Simulation summary

Crystal & System & Functional & Conduction-band effective mass [m_0] \\
\hline
Bi$_{2}$S$_{3}$ & free-standing 2D crystal, biaxial strain ε$_{∥}$ = -1% & GLLB-SC & 0.19 \\